DFT results

Compound & Symmetry & Functional & Result & experimental value \\
\hline
AgBSe$_2$ & I-42d & r2SCAN+rVV10 & static dielectric constant 10.2 & - \\
LaSnBi & Cmcm & DFT-PBEsol & electrical resistivity of a square nanowire 8 nm wide at room temperature 33.9 uOhm cm & - \\
spinel Y2CdSe4 & Fd-3m & hybrid DFT (HSE06) & calculated E$_g$ 1.48 eV & - \\
Mo$_2$BC & Cmcm & r2SCAN+rVV10 & ρ$_{calc}$ 8.67 g cm⁻³; E$_{hull}$ (compound itself excluded from the hull) 64 meV/atom; atomisation energy per atom 6.80 eV atom⁻¹; density of states at the Fermi energy 0.36 per eV per atom & density 8.74 g/cm³ (from unit cell) \\